DFT results

Crystal; Space group; Case; Method; Remark; Result
antimony tribromide; R3̄, #148; two-dimensional crystal, 4 layers; PBE0@PBE; -; electron affinity 3.38 eV
ordered In₀.₅Al₀.₅P₀.₅As₀.₅; Pm, #6; neutral V_P (site 1 of 3), 24-atom cell, from the pure elements; DFT-PBEsol; doubtful; defect formation energy 3.24 eV
SeTe(100) surface; C2, #5; 22.3 Å film; HSE06@PBE; -; ionisation energy 5.37 eV
O₄TiV(100) surface; P4̄2₁m, #113; 4.6 Å film; DFT-PBEsol; -; "mean nearest-neighbour (NN) spacing 1.791 Å; distance between the top and bottom atomic planes of the slab 4.243 Å; shortest interatomic distance 1.765 Å"
fluorite-type scandium dihydride(110) surface; Fm3̄m, #225; 10.0 Å film; r2SCAN+rVV10; -; computed VBM–CBM gap 0.00 eV
GePTe₂Ti; R3m, #160; -; rev-vdW-DF2; -; average DOS within approximately ±0.2 eV of the Fermi level 0.437 states/eV per atom
ordered Zr₀.₅Ti₀.₅O₂; P2/c, #13; neutral V_Ti, 36-atom cell, from the pure elements; DFT (r2SCAN); doubtful: it includes the strain energy of another functional's geometry; defect formation energy 17.07 eV
AlBPN; I212121; -; DFT-PBE; doubtful: it includes the strain energy of another functional's geometry; ΔHf -0.42 eV/atom